## zinc(II) oxide, N_O–Hᵢ complex, charge +1, spin 1/2, about Cs symmetry, nucleus: Zn with 3 O at 1.89 to 1.91 Å, 1 H at 2.17 Å and 1 N at 2.30 Å, 2.3 Å from the atom with the most spin
HSE results
remark: the isotropic part lacks core polarization
⁶⁷Zn isotropic hyperfine interaction A_iso: -38.5 MHz
b(⁶⁷Zn) (hyperfine convention A∥ = a + 2b): 6.32 MHz

## monoclinic IGZO [P2/m, monoclinic], Ir_Ga center, Ga and Zn ordered in rows, charge +1, spin 1/2, about Cs symmetry, nucleus: Zn with 4 O at 1.95 to 2.05 Å, 3.45 Å from the atom with the most spin, mean of 2 alike
r2SCAN on HSE06 geometries results
remark: the isotropic part lacks core polarization
⁶⁷Zn isotropic hyperfine interaction A_iso: 9.29 MHz
b(⁶⁷Zn) (hyperfine convention A∥ = a + 2b): 1.21 MHz